DFT results

Crystal & Case & Method & Remark & Result \\
\hline
CH$_{3}$NH* dissociation into CH$_{3}$* and NH* on Ru(0001) & - & harmonic transition-state theory on RPBE//rev-vdW-DF2 & - & base-10 logarithm of the forward reaction rate constant in s⁻¹ at 200 °C -0.7; base-10 logarithm of the forward reaction rate constant in s⁻¹ at 300 °C 1.7; base-10 logarithm of the forward reaction rate constant in s⁻¹ at 400 °C 3.5; log10(k$_{rev}$/s⁻¹) at 300 °C, per site at unit coverages -5.2 \\
the reaction MoCp2* → Mo(Cp)* + (Cp)* on Mo(110) & - & harmonic transition-state theory on optB88-vdW//rev-vdW-DF2 & the same calculation in rev-vdW-DF2 missed its lab check on barriers & base-10 logarithm of the forward reaction rate constant in s⁻¹ at 200 °C 9.6; base-10 logarithm of the forward reaction rate constant in s⁻¹ at 300 °C 10.3; base-10 logarithm of the forward reaction rate constant in s⁻¹ at 400 °C 10.8; log10(k$_{rev}$/s⁻¹) at 300 °C, per site at unit coverages 9.7 \\
reaction Rh(C2H4)2(Cp)* → Rh(cyclo[CCHCHCHCH])(C2H4)2* + H* on Rh(111) precovered with 5.7 NH per nm² & 1.57 nm² of surface per periodic cell & harmonic transition-state theory on r2SCAN+rVV10//rev-vdW-DF2 & the same calculation in rev-vdW-DF2 missed its lab check on clean surfaces' barriers; the slab's lower magnetic state isn't used; may be too fast, as any rise to the separated fragments isn't counted & base-10 logarithm of the forward reaction rate constant in s⁻¹ at 200 °C 7.1; base-10 logarithm of the forward reaction rate constant in s⁻¹ at 300 °C 8.1; base-10 logarithm of the forward reaction rate constant in s⁻¹ at 400 °C 8.9 \\
reaction Ir(acac)(CO)2* → Ir(CH3C(O)CC(CH3)O)(CO)2* + H* on Ir(111) precovered with 7.4 Si per nm² & 1.61 nm² cell, acac: acetylacetonate & harmonic transition-state theory on r2SCAN+rVV10//rev-vdW-DF2 & the same calculation in rev-vdW-DF2 missed its lab check on clean surfaces' barriers; may be too fast, as any rise to the separated fragments isn't counted & base-10 logarithm of the forward reaction rate constant in s⁻¹ at 200 °C 1.4; base-10 logarithm of the forward reaction rate constant in s⁻¹ at 300 °C 3.6; base-10 logarithm of the forward reaction rate constant in s⁻¹ at 400 °C 5.2; reactive sticking coefficient at 300 °C (log10) 0.0 \\